HfTiNbWN4 (P2/m) | PET-OMat-S (machine-learned potential) | shear modulus (Hill average) 112.8 GPa | Young's modulus (Hill average) 300.0 GPa | Poisson's ratio (Hill average) 0.330 | longitudinal speed of sound in a polycrystal 6.390 km/s | transverse speed of sound in a polycrystal 3.222 km/s | elastic Debye temperature 488.4 K